{"compound": "H_O in a-GaZnO (Ga:Zn = 1:5)", "system": "+1 charge state, H–Zn bond lengths 1.67 Å and 1.68 Å, shortest H···O distance 2.89 Å", "method": "r2SCAN meta-GGA", "remark": "a learned potential made the glass; this method's wavenumbers just missed their lab check", "highest harmonic wavenumber of H [cm-1]": 1574, "Bader charge of H [e]": -0.43}